Calculated properties

Crystal  Method  Remark  Result
cubic HfO2(110)/cubic pyrochlore Ca2Ta2O7(110) junction  r²SCAN+rVV10  -  work of separation 2.00 J/m²; shortest film–substrate distance 1.94 Å; interface dipole barrier -0.722 eV
cubic Rb2O(110)/cubic Si(110) junction  r²SCAN+rVV10  -  work of separation 1.44 J/m²; shortest film–substrate distance 1.60 Å; interface dipole barrier -2.61 eV
face-centered cubic Au(100)/orthorhombic PtGeSe(010) junction  r²SCAN+rVV10  this method failed a lab check: work of separation  work of separation 1.36 J/m²
I41/amd Zr9S2(110) on Fm-3m NiSi2(110)  r²SCAN+rVV10  -  work of separation 3.77 J/m²; shortest film–substrate distance 2.55 Å; contact potential -1.29 eV
body-centered cubic Ag3PO4(100)/cubic SrTiO3(100) junction  r²SCAN+rVV10  -  work of separation 1.28 J/m²; shortest film–substrate distance 2.00 Å; interface dipole barrier 0.289 eV
fcc Co(100)/hexagonal YB2(10-11) junction  r²SCAN+rVV10  -  work of separation 3.23 J/m²; shortest film–substrate distance 2.17 Å; contact potential 1.15 eV
hexagonal InN(11-20)/orthorhombic Sr2Nb2O7(010) junction  r²SCAN+rVV10  -  work of separation 0.743 J/m²; shortest film–substrate distance 2.25 Å; interface dipole barrier 0.487 eV
hexagonal LaCu2(0001)/tetragonal Hf3Te2(001) junction  r²SCAN+rVV10  -  work of separation 1.39 J/m²; shortest film–substrate distance 3.26 Å; contact potential -1.36 eV
Fm-3m ErAs(100) on Fm-3m CaSe(100), fit 2  r²SCAN+rVV10  this method failed a lab check: work of separation  work of separation 0.462 J/m²
Pm-3n W(110) on F-43m TiPtGe(110)  r²SCAN+rVV10  this method failed a lab check: work of separation  work of separation 4.26 J/m²
cubic CoAl(110)/orthorhombic AlGaN2(100) [wurtzite (11-20)] junction  r²SCAN+rVV10  this method failed a lab check: work of separation  work of separation 2.00 J/m²
trigonal La2O3(01-11)/rhombohedral KLaTe2(0001) junction, lattice match 2  r²SCAN+rVV10  -  work of separation 0.268 J/m²; shortest film–substrate distance 2.68 Å; interface dipole barrier 0.967 eV
Im-3m Li(100) on I4/mmm Ba2ZrS4(001)  r²SCAN+rVV10  this method failed a lab check: work of separation  work of separation 0.842 J/m²
orthorhombic BiInO3(010)/monoclinic BaBiO3(10-1) junction  r²SCAN+rVV10  -  work of separation 1.50 J/m²; shortest film–substrate distance 2.16 Å; interface dipole barrier 0.721 eV
Fm-3m SnF3(100) on Fm-3m LiBr(100)  r²SCAN+rVV10  -  work of separation 0.371 J/m²; shortest film–substrate distance 1.96 Å; interface dipole barrier -0.214 eV
Fm-3m ScAs(100) on Im-3m W(110)  r²SCAN+rVV10  -  work of separation 2.79 J/m²; shortest film–substrate distance 2.55 Å; contact potential -0.608 eV